Computed values

Compound, Symmetry, Case, Functional, Result
PbSbAsO6, "P-31c, trigonal", +2.4% biaxial strain parallel to (0001), DFT (PBEsol), cell parameter a 5.263 Å; lattice parameter c 10.54 Å; ρ 6.569 g cm⁻³; ⟨dNN⟩ 1.975 Å; shortest Sb–neighbor distance in the first coordination shell 2.026 Å; first-shell Sb bond distance (max.) 2.026 Å
Ta4MnS8, "P6_3/mmc, hexagonal", -1.2% biaxial strain parallel to (0001), DFT (PBE), cell parameter a 6.603 Å; lattice parameter c 12.54 Å; ρ 7.258 g cm⁻³; ⟨dNN⟩ 2.472 Å; shortest S–neighbor distance in the first coordination shell 2.452 Å; first-shell S bond distance (max.) 2.488 Å
Ti5V3Si8, "Cmmm, orthorhombic", +1% axial strain in the [001] direction, r2SCAN meta-GGA, cell parameter a 8.407 Å; unit cell dimension b 14.91 Å; lattice parameter c 3.532 Å; ρ 4.626 g cm⁻³; ⟨dNN⟩ 2.545 Å; shortest Si–neighbor distance in the first coordination shell 2.517 Å
Si2GeO6, "C222, orthorhombic", -2.4% biaxial strain parallel to (001), DFT (PBEsol), cell parameter a 5.019 Å; unit cell dimension b 8.830 Å; lattice parameter c 5.835 Å; ρ 2.887 g cm⁻³; ⟨dNN⟩ 1.625 Å; shortest Ge–neighbor distance in the first coordination shell 1.727 Å
ordered Sn0.2Si0.8C, "P3m1, trigonal", +4.5% axial strain in the [11-20] direction, DFT (PBEsol), cell parameter a 3.186 Å; lattice parameter c 13.01 Å; ρ 4.118 g cm⁻³; ⟨dNN⟩ 1.906 Å; shortest C–neighbor distance in the first coordination shell 1.849 Å; first-shell C bond distance (max.) 2.067 Å
MgZn5O6, "P3m1, trigonal", -1.5% axial strain in the [1-100] direction, DFT (PBEsol), cell parameter a 3.216 Å; lattice parameter c 15.65 Å; ρ 5.240 g cm⁻³; ⟨dNN⟩ 1.970 Å; shortest O–neighbor distance in the first coordination shell 1.956 Å; first-shell O bond distance (max.) 1.981 Å
Pt3Zn3Sn2, "Pmm2, orthorhombic", -, DFT (PBEsol), cell parameter a 4.067 Å; unit cell dimension b 5.715 Å; ρ 12.50 g cm⁻³; ⟨dNN⟩ 2.641 Å; shortest Sn–neighbor distance in the first coordination shell 2.781 Å
GeSiCSn, "P3m1, trigonal", -, rev-vdW-DF2, cell parameter a 3.354 Å; lattice parameter c 15.17 Å; ρ 5.202 g cm⁻³; ⟨dNN⟩ 2.176 Å